First-principles data

r²SCAN gives an O atom (bonded to 2 In and 2 Ga; 3.63 Å from the defect) at interstitial H (charge +1; as a hydroxyl; nearest metals Ga at 2.5 Å, In at 2.5 Å, In at 2.6 Å, In at 2.6 Å and In at 3.1 Å) in amorphous In-Ga mixed oxide with a molar In-to-Ga ratio of 3:1 (remark: not checked against measurements; a learned potential made the glass; without the cell's charged background, about 0.2 eV higher per unit of positive charge; with the core hole its sign may differ) an initial-state O 1s binding energy relative to the average for oxygen in the defect-free film of 0.17 eV and a ΔEB(O 1s, initial state) with respect to the same site in the defect-free cell of 0.16 eV.